Calculated properties

(111) surface of germanium with every outermost atom terminated by a single hydrogen atom, etch step (*Ge)3GeH + Cl2(g) → (*Ge)2GeHCl + *GeCl (Cl2 breaking the Ge-Ge back bond), supercell cross-section 1.25 nm²
functional: RPBE//r2SCAN+rVV10
remark: not checked against measurements
E(product) − E(separated reactants) at the best site found: 0.61 eV

gaseous InMe2(CF3), name: dimethyl(trifluoromethyl)indium
functional: binary-encounter-Bethe (BEB) theory on Hartree-Fock orbitals with an ωB97M-V threshold
remark: this method missed its lab check
maximum total ionisation cross section by electron impact: 13.7 Å²